First-principles data

crystal  functional  remark  adsorption energy (negative if bound) [eV]  formation energy (against Ru(s), HF(g) and H2(g)) [eV]
RuF4 on Ru(0001)  r²SCAN+rVV10//rev-vdW-DF2  the same calculation in rev-vdW-DF2 missed its lab check; some starts fell apart, so it may be short-lived  -4.28  -0.71